a free-standing (0001) film of 7 cation layers cut from wurtzite (P63mc) ZnO, 2×2 cell, with 2 × (OH⁻ added on the positive face and H⁺ added on the negative face), doped with 1 Ca for Zn per 36 Å² cell, dopants in the middle layers
functional: r2SCAN+rVV10
remark: not checked against measurements
average change in bond vectors upon doping, cation layer 7 counted from the polarization-positive face: 0.01 Å

freestanding (0001)-oriented film of wurtzite AlN (P63mc, 7 cation layers thick), 2×2 surface cell, positive face with 3 OH⁻ added, negative face with 3 H⁺ added, 1 Sc replacing Al per 33 Å² cell, located in the positive face's outermost cation layer
functional: r2SCAN+rVV10
remark: not checked against measurements; includes a lasting rearrangement of the host
average change in bond vectors upon doping, cation layer 7 counted from the polarization-positive face: 0.00 Å